First-principles data

At the LAK on r²SCAN geometries level, the 102 O atoms in amorphous InGaZnO_x (In/Ga/Zn molar ratio 3/2/1) (sample 1, generated by quenching, no defect introduced) (remark: such values missed their lab check; a learned potential made the glass) shows a mean absolute C_Q(¹⁷O) (all sites) of 3.45 MHz, a magnitude of the ¹⁷O quadrupole coupling constant C_Q averaged over the 51 atoms with 3 metal nearest neighbors of 4.35 MHz and a magnitude of the ¹⁷O quadrupole coupling constant C_Q averaged over the 50 atoms with 4 metal nearest neighbors of 2.51 MHz.
According to transition-state theory on ωB97M-V//r²SCAN+rVV10, the etch step (*Si)2(*SiH)SiH + HF(g) → (*Si)(*SiH)SiHF + *SiH (HF breaking the Si-Si back bond) on Si(100) 2×1 with both atoms of every dimer bearing one H (simulation cell with a 1.18 nm² cross-section parallel to the surface) (remark: r2SCAN+rVV10 missed its lab check on barriers) has a lg(r/s⁻¹) per free surface site at 25 °C, starting from the gas at a pressure of 1 Torr of -23.0, a lg(r/s⁻¹) per free surface site at 250 °C, starting from the gas at a pressure of 1 Torr of -11.7, a lg(r/s⁻¹) per free surface site at 600 °C, starting from the gas at a pressure of 1 Torr of -5.5, a base-10 logarithm of the forward rate constant in s⁻¹ at 25 °C, with the adsorbed state as the initial state of -17.0 and a base-10 logarithm of the forward rate constant in s⁻¹ at 250 °C, with the adsorbed state as the initial state of -4.5.
According to RPBE//rev-vdW-DF2, the conversion of adsorbed CH$_{2}$C(C)O and adsorbed oxygen into adsorbed CHC(C)O and adsorbed OH on Mo(321) (remark: not checked against measurements) has a reaction energy at infinite separation of the adsorbed species of 0.33 eV.
According to r²SCAN+rVV10//rev-vdW-DF2, EtCpH adsorbed on Al/Ni-terminated NiAl(110) (EtCpH: 1-ethylcyclopentadiene) (remark: the same calculation in rev-vdW-DF2 missed its lab check on binding energies) has a G$_{ads}$ (harmonic), 10 Pa, 200 °C of 0.43 eV, a G$_{ads}$ (harmonic), 10 Pa, 300 °C of 0.70 eV and a G$_{ads}$ (harmonic), 10 Pa, 400 °C of 0.97 eV.
At the ωB97M-V//r²SCAN+rVV10 level, acetic acid adsorbed on fluorinated monoclinic HfO2(001), with 7.6 bridging F per nm² (not dissociated, surface concentration 0.95E14 cm-2) (remark: not checked against measurements; one of several forms of this termination; the surface is metastable, as it has a lower form) shows an E$_{ads}$ (negative for stable adsorption) of -1.67 eV.
At the r²SCAN level, an O atom (bonded to 1 In and 2 Ga; 3.41 Å from the defect) at interstitial H (charge +1; as a hydroxyl; nearest metals Ga at 2.4 Å, In at 2.5 Å, Ga at 2.7 Å, Ga at 2.8 Å and In at 3.2 Å) in amorphous InGaZnO_x (In/Ga/Zn molar ratio 2/2/1) (remark: such values missed their lab check; a learned potential made the glass; the sign means little, as η is near 1) shows a C_Q(¹⁷O) of 4.05 MHz and an electric field gradient asymmetry parameter of 0.96.
According to optB88-vdW//r²SCAN+rVV10, the reaction Hf(NEtMe)4 → C12H31HfN4* + H* (by C-H scission; Hf(NEtMe)4 = tetrakis(ethylmethylamido)hafnium) at a full inhibitor layer of 3-hexyne (bound by hexyne → C6H9* + ½ H2; 3.4 per nm²), less one molecule per cell, on W(110) (clean surface) (cell footprint 1.48 nm²) (remark: not checked against measurements) has a ΔE‡ relative to the separated reactants of -0.30 eV, a barrier height measured from the adsorbed state of 0.93 eV, a shift of the transition-state energy by the inhibitor, inhibited less uninhibited surface, each at its best site of 2.42 eV and a reaction energy before product desorption, relative to the separated reactants of -1.52 eV.
At the r²SCAN ΔSCF level, S at the As position (S$_{As}$) in zinc-blende gallium monoarsenide (charge +1, atom: As with 4 Ga at 2.44 to 2.47 Å, 4.0 Å from the defect) (remark: such values missed their lab check; one k-point can split like atoms by about 0.3 eV) shows a binding-energy shift of the As 3d photoemission peak from its position in the defect-free material of 0.28 eV, an initial-state contribution to the As 3d core-level shift relative to the perfect crystal of 0.28 eV and a core-hole screening component of the arsenic 3d XPS chemical shift vs. the defect-free crystal of 0.00 eV.
According to r²SCAN+rVV10, the reaction [C4H12NSi]* + Mo(CO)6 → [C4H12NSi]Mo(CO)5* + CO at a full inhibitor layer of bis(dimethylamino)dimethylsilane (bound by SiMe2(NMe2)2 + H* → SiC4H12N* + C2H7N; 2.1 per nm²), less one molecule per cell, on amorphous SiO2 with 4.1 OH per nm² (1.45 nm² cell) (remark: not checked against measurements; an unconfirmed saddle; one patch of a glass that a learned potential made; the reference layer relaxed to a lower form; the slab has a lower form) has a ΔE‡ relative to the separated reactants of 1.15 eV and a barrier height measured from the adsorbed state of 1.74 eV.
At the r²SCAN level, the Cu interstitial (Cu$_{i}$) in monoclinic Al$_{3}$N$_{4}$Y (space group Cm, No. 8) (ordered alloy) (remark: this charge state isn't settled) shows a nearest-neighbor Cu-N distance (charge state +1) of 1.83 Å and a nearest-neighbor Cu-N distance (charge state -1) of 2.18 Å.
At the RPBE + transition-state theory with a kT/h prefactor level, an O vacancy near the interface of amorphous HfO2 on amorphous InGa3Zn2O8 (0.7 Å into the amorphous InGa3Zn2O8 from interface 1, total charge 0, reaction: the O vacancy + H2 → 2 H on its cations) (remark: one path at one site in one model; an end point may not be fully relaxed; more than one step, with one saddle converged; the products have a lower arrangement; not checked against measurements) shows a log10 of the backward rate constant in s⁻¹, including ZPE correction, at 125 °C of 10.3 and a log10 of the backward rate constant in s⁻¹, including ZPE correction, at 400 °C of 11.6.
At the PBEsol level, the band of the antisymmetric Si-N stretch of NH bonded to two Si (one mode per cell) at the reacting site after the step N-H* + Si(nPr)Cl3 → N-Si(nPr)Cl2* + HCl on β-Si$_{3}$N$_{4}$(0001) covered with NH$_{2}$ (6.0 nm⁻²) and NH (6.0 nm⁻²) (cell covering 1.5 square nanometres) (remark: such values missed their lab check in r2SCAN+rVV10; the product may have lower forms) shows a harmonic frequency ω of 992 cm^-1.
According to ωB97X-D3(BJ), the association complex formed by Rh(CH$_{2}$CHCH$_{2}$)(CO)$_{2}$ and AlH$_{3}$ in the gas phase before they exchange ligands to yield RhH(CO)$_{2}$ and AlH$_{2}$(CH$_{2}$CHCH$_{2}$) (singlet spin state) has a r_Rh–C (bond cleaved in the reaction) of 2.16 Å, a Mayer bond order (MBO) of the Rh–C bond cleaved during the reaction of 1.67, a r_Al–H (bond cleaved in the reaction) of 1.60 Å, a Mayer bond order (MBO) of the Al–H bond cleaved during the reaction of 0.93, a r_Rh–H (bond formed during the reaction) of 3.23 Å and a Mayer bond order of the Rh–H bond formed in the reaction of 0.03.
At the rev-vdW-DF2 level, Ga$_{2}$I$_{6}$(cr) (crystal of discrete molecules packed in P21/c, 2 f.u. in the primitive cell) shows a density ρ of 4.654 g/cm^3, a unique-axis cell parameter of 5.982 Å and a lowest zone-centre optical phonon wavenumber of 20 cm^-1.
According to r²SCAN, a single N-for-O substitution in an amorphous oxide with cation composition In:Ga:Zn = 2:3:1 (O site originally coordinated by two Ga at 1.87 and 2.04 Å and two In at 2.26 and 2.41 Å) (remark: a learned potential made the glass; not checked against measurements, and a related check on crystals missed; a single hole may be bound too weakly; one site in one model; may include the glass's own relaxation) has a correlation energy U of 0.28 eV.
At the HSE06 level, wurtzite Al0.67Sc0.33N with Lu on 2.08% of the cation sites (stress-free, one quasi-random Al31Sc16LuN48 cell) (remark: not checked against measurements) shows an a-axis length of 3.277 Å and a c-axis lattice parameter of 5.000 Å.